DFT results

compound  space group  functional  calculated band gap [eV]
NaLiZn2Cl6  C2/c  DFT-HSE06  5.60